Calculated properties

Q: What does DFT-HSE06 give for rhombohedral AgBiTi$_{2}$O$_{6}$ [R3]?
A: The net magnetization is 0.00 μ_B/atom.

Q: What does DFT-r2SCAN give for rhombohedral Mg$_{3}$TaON$_{3}$ [R3m]?
A: The ρ is 6.49 g cm⁻³, the energy above the convex hull of competing phases is 54 meV per atom and the cohesive energy per atom is 5.47 eV per atom.

Task: estimate the DFT-HSE06 result for monoclinic CaNiCo$_{2}$O$_{6}$ [C2/m] (temperature: 300).
Answer: highest principal lattice thermal conductivity at 300 K from the Peierls–Boltzmann equation with the HSE06 hybrid functional 52.75 W/m·K, Tr(κ$_{L}$)/3 of the isotope-pure crystal at 300 K from the phonon Boltzmann equation with HSE06 36.43 W/m·K, fraction of the scattering of heat-carrying phonons arising from four-phonon (4ph) processes in an HSE06 Boltzmann transport calculation at 300 K 6.0 %, κ-weighted median phonon MFP (HSE06, BTE, 300 K) 41.3 nm, κ$_{lat}$ (a axis, 300 K, HSE06 BTE) 52.74 W/m·K and κ$_{ph}$,b (300 K, HSE06 BTE) 45.05 W/m·K

Task: estimate the Boltzmann equation in r2SCAN result for rhombohedral CaTiTa$_{3}$V$_{2}$Co$_{2}$Ru$_{4}$Sb$_{7}$ [R3m] (temperature: 300).
Answer: average lattice thermal conductivity at 300 K from the Boltzmann transport equation with r2SCAN 6.89 W/m·K, r2SCAN BTE phonon thermal conductivity κ$_{ph}$ in the direction of poorest heat conduction at 300 K 2.76 W/m·K, lattice thermal conductivity anisotropy ratio κ$_{max}$/κ$_{min}$ at 300 K (BTE, r2SCAN) 3.24, mean ratio of phonon line width to phonon frequency at 300 K (DFT-BTE, r2SCAN) 0.62 % and off-diagonal fraction κ$_{OD}$/κ$_{L}$ at 300 K (BTE, r2SCAN) 2.62 %